| Compound | Symmetry | System | Functional | Remark | Result |
|---|---|---|---|---|---|
| 2H-CuInO2 | P63/mmc, no. 194 | - | mBJ | - | computed smallest direct gap 1.631 eV |
| monoclinic GeSi2 | Cm, no. 8 | [001] axis strained by +1.5%, remaining dimensions unchanged | GFN1-xTB (tight binding) | doubtful: the gap is so narrow that the bands may be inverted | effective mass of electrons 0.32 m0 |
| Ge3Si | P-4m2 | +1% uniaxial strain along [001] | rev-vdW-DF2 | - | strain energy 0.680 meV per atom; tension-positive uniaxial stress 0.953 GPa |
| CuBr2 | - | sheet | GGA-PBE | - | degree of spin polarisation around EF -25.72 %; maximum spin magnetic moment on a single atom 0.365 Bohr magnetons |